Calculated properties

We ran DFT-PBEsol on the band of the torsion of OH bonded to Si (one mode per cell) at the reacting site before the step O-H* + SiMe2(NMe2)2 → O-SiMe(NMe2)2* + CH4 on amorphous SiO2 with 4.1 OH per nm² (1.5 nm² cell) (remark: not checked against measurements; one small patch, and a learned potential made the glass; less sure, as it couples to atoms that were held; rough, from few k-points) and found that its IR intensity per cell summed over both in-plane directions is 6.9 km/mol.
We ran r2SCAN+rVV10 on the band of the bend of SiH bonded to three Si (10 modes per cell) at the reacting site before the step Si-H* + MoO2Cl2 → Si-MoO2Cl* + HCl on hydrogen-terminated silicon (110) with one hydrogen atom on every surface atom (cell area 1.3 nm²) (remark: not checked against measurements; this method's intensities are noisy on Si and Ge, and weak ones by twofold or more) and found that its infrared intensity I⊥ (per cell, field perpendicular to the surface plane) is 7.2 km/mol.